one Sr atom on defect-free freestanding single-layer 1H-MoS₂, most stable binding configuration by r2SCAN+rVV10 => out-of-plane distance from the centre plane of the sheet 3.72 Å, electrons lost by Sr according to Bader charge analysis 1.26 e, r_min(Sr–S) 2.86 Å
single K atom on freestanding monolayer 1H-MoS₂ with a top-and-bottom S pair both substituted by O, at the saddle point for penetration through the sheet by r2SCAN+rVV10 => out-of-plane distance from the centre plane of the sheet 0.00 Å, electrons lost by K according to Bader charge analysis 0.67 e, Hirshfeld spin population of K, N↑ − N↓ 0.04 Bohr magnetons, M_tot 1 Bohr magnetons, r_min(K–O) 2.26 Å, r_min(K–Mo) 2.31 Å
one Sr atom on free-standing monolayer 1H-MoTe2 with two Te vacancies, one in each face and as close as they can be, where it lands by r2SCAN+rVV10 (remark: this method missed its lab check) => out-of-plane distance from the centre plane of the sheet 2.88 Å
Na adatom on free-standing single-layer 1H-MoS₂ under 6% biaxial tensile strain, with one S vacancy in the top face and one in the bottom face as close as possible, at the saddle point for penetration through the sheet by r2SCAN+rVV10 (remark: the highest hop lies on one face, not in the crossing) => out-of-plane distance from the centre plane of the sheet 2.33 Å, electrons lost by Na according to Bader charge analysis 0.88 e, Hirshfeld spin population of Na, N↑ − N↓ 0.01 Bohr magnetons, M_tot 1 Bohr magnetons, r_min(Na–S) 3.00 Å, r_min(Na–Mo) 3.37 Å
single Mn atom on free-standing ML 1T-SnS₂ with a top-bottom S vacancy pair at the shortest possible separation, most stable binding configuration by r2SCAN+rVV10 (remark: a lower state that displaces an atom of the sheet isn't counted) => out-of-plane distance from the centre plane of the sheet 2.48 Å, r_min(Mn–Sn) 2.81 Å
one Sc atom on free-standing monolayer 1H-WSe2 with two neighbouring empty Se columns, where it lands by r2SCAN+rVV10 (remark: this method missed its lab check) => out-of-plane distance from the centre plane of the sheet 2.09 Å
one Cd atom on free-standing monolayer 1T-HfS2 with two S vacancies, one in each face and as close as they can be, at the transition state for passing through by r2SCAN+rVV10 => out-of-plane distance from the centre plane of the sheet 0.06 Å, electrons lost by Cd according to Bader charge analysis -0.15 e, Hirshfeld spin population of Cd, N↑ − N↓ 0.00 Bohr magnetons, M_tot 0.0 Bohr magnetons, r_min(Cd–S) 2.63 Å, r_min(Cd–Hf) 2.63 Å
one Pt adatom on freestanding perfect 1H-WSe₂ monolayer with the in-plane lattice expanded by 4% biaxially, most stable binding configuration by r2SCAN+rVV10 => out-of-plane distance from the centre plane of the sheet 1.06 Å, electrons lost by Pt according to Bader charge analysis -0.52 e, Hirshfeld spin population of Pt, N↑ − N↓ 0.00 Bohr magnetons, M_tot 0.0 Bohr magnetons, r_min(Pt–W) 2.35 Å, r_min(Pt–Se) 2.41 Å
one N atom on free-standing monolayer h-BN with a four-atom hole (one N and its three neighbours) whose 6 rim atoms are replaced by O, at a site where it displaces an atom of the sheet by r2SCAN+rVV10 (remark: bonds of the sheet break open) => out-of-plane distance from the sheet's midplane 0.31 Å, distance to the defect center projected onto the sheet plane 2.60 Å, smallest separation between the guest nitrogen and any oxygen atom of the host sheet 1.31 Å, smallest separation between the guest nitrogen and any boron atom of the host sheet 1.47 Å
one Cl atom on free-standing graphene with a single C vacancy whose 3 rim atoms are replaced by N, at the transition state for permeation by r2SCAN+rVV10 (remark: bonds of the sheet break open) => out-of-plane distance from the sheet's midplane 0.76 Å, atoms-in-molecules (Bader) charge of the chlorine atom 0.34 e, atomic magnetic moment of Cl, integrated over the PAW sphere 0.00 Bohr magnetons, smallest separation between the guest chlorine and any carbon atom of the host sheet 1.67 Å, smallest separation between the guest chlorine and any nitrogen atom of the host sheet 1.67 Å, largest atomic shift in the 2D host lattice 1.37 Å
one Hf adatom on free-standing 1L 1H-MoS₂ with one substitutional Re (Re_Mo), in its adsorbed configuration by r2SCAN+rVV10 (remark: this method missed its lab check) => out-of-plane distance from the centre plane of the sheet 2.38 Å
one Ti atom on defect-free freestanding single-layer 1H-MoSe₂, at the saddle point for penetration through the sheet by r2SCAN+rVV10 (remark: the saddle is unconfirmed; the highest hop lies on one face, not in the crossing) => out-of-plane distance from the centre plane of the sheet 2.33 Å, Hirshfeld spin population of Ti, N↑ − N↓ 1.01 Bohr magnetons, M_tot 2 Bohr magnetons